Computed values

[SevenNet-l3i5 (machine-learned potential)] VPd3Ni2SiGe2 (Pm): transverse speed of sound in a polycrystal = 2.132 km/s, elastic Debye temperature = 298.3 K
[DFT-PBEsol] Ti2NbMoN4 (P-3m1), neutral Mo-on-Nb antisite, 32-atom cell, from the pure elements: formation energy = 0.77 eV
[MACE-MPA-0 (machine-learned potential)] In2Ga2MgCdO8 (Cm): formation energy = -1.90 eV per atom
[DFT-PBE] VTaC2 (vanadium tantalum carbide) (R-3m), Mo substituting for vanadium, 25% Mo: density of states within about 0.4 eV of the Fermi level = 0.426 states/eV per atom
[DFT-PBEsol] LaMn2Si2 (lanthanum manganese silicide) (I4/mmm), (1 0 1) slab, 3.7 Å film: density of states within about 0.2 eV of the Fermi level = 0.850 states/eV per atom, spin polarisation near the Fermi level = 0.65 %, largest spin moment on one atom = 2.772 μB
[DFT (LDA)] TaSTe (R3m), sheet, 5 layers (remark: doubtful): work function = 4.46 eV
[PET-OMat-S+D3(BJ) (machine-learned potential)] Cd4Ca4AsP3Cl4 (P-6m2): highest zone-centre vibration of the computed cell = 271.9 cm⁻¹, energy of mixing from CdCaAsCl and CdCaPCl in the P-6m2 structure = -0.035 meV/atom
[DFT-PBEsol] ZnSiCS, (11-20)-oriented film, about 8 Å thick (on the ordered crystal's own axes), with Se for the outermost S: mean distance to the nearest neighbour = 1.981 Å, height between the outermost atoms = 8.080 Å, distance from a replaced site to the nearest atom of the rest of the film = 2.311 Å
[DFT-PBE] calcium subnitride (R-3m): calculated band gap = 0.00 eV
[revTPSS] Mo2S3Se, nanosheet (remark: doubtful): ionization potential = 5.59 eV
[WC] α-cristobalite silicon(IV) oxide (P4_12_12), (0 0 1) slab, 7.1 Å film: electron affinity = 3.95 eV [experiment: SiO2 (amorphous): electron affinity = 0.9 eV (300 K, approximate)]
[DFT-r2SCAN] In2AlAsSb2 (P3m1): density of states within about 0.2 eV of the Fermi level = 0.031 states/eV per atom
[r2SCAN+D3(BJ)] WMoS2Se2 (Cm), neutral W vacancy, 36-atom cell, from the pure elements: formation energy = 6.27 eV
[PBE+D3(BJ)] WSeTe (P6_3mc), nanosheet, 3 layers: mean distance to the nearest neighbour = 2.604 Å, height between the outermost atoms = 16.80 Å, mean spacing of the layers = 6.641 Å
[DFT-r2SCAN] orthorhombic palladium disulfide, nanosheet, 1 layer: electron affinity = 4.29 eV
[WC] thenardite (anhydrous sodium sulfate), (0 0 1) slab, 9.3 Å film (remark: doubtful: it includes the strain energy of another functional's geometry): surface energy = 0.37 J/m²
[DFT-PBE] Si3Ge2Sn (P3m1), (11-20) slab, 8.1 Å film, hydrogen-capped: calculated band gap = 1.21 eV
[DFT-PBEsol] CeNiAs (cerium nickel arsenide) (P6_3/mmc) (remark: without LO-TO splitting): highest zone-center phonon frequency = 273 cm⁻¹
[DFT-r2SCAN] CoCu2 (I4/mmm), (110) surface, 5.2 Å film: net magnetic moment = 0.63 μB per atom
[PBE+D3(BJ)] rhombohedral antimony(III) selenide, nanosheet, 2 layers: cleavage energy = 0.42 J/m²
[DFT-r2SCAN] magnesium metagermanate ilmenite, (0001) slab, 4.6 Å film: surface energy = 1.16 J/m²
[PBE+D3(BJ)] MoVS4 (molybdenum vanadium sulfide) (Pmmn), nanosheet, 1 layer: mean distance to the nearest neighbour = 2.357 Å, height between the outermost atoms = 3.069 Å, lattice constant a = 3.149 Å, lattice constant b = 5.470 Å
[DFT (LDA)] L12 MnPt3 (Pm-3m), (1 1 1) slab, 20.1 Å film (remark: doubtful: it includes the strain energy of another functional's geometry): surface energy = 2.22 J/m²
[optB86b-vdW] Co-Cu compound CoCu (P-6m2), (11-20) slab, 7.5 Å film (remark: doubtful: it includes the strain energy of another functional's geometry): surface energy = 2.28 J/m²